Simulation summary

Ge1 Hf1 N8 Si3 Sn1 (Pm)
functional: DFT (PBE)
remark: doubtful: the cell and its end members may not have kept one structure
energy of mixing ΔE_mix (reference states: Sn2GeSi3N8 and Hf2GeSi3N8, both in space group Pm): 3.155 meV atom⁻¹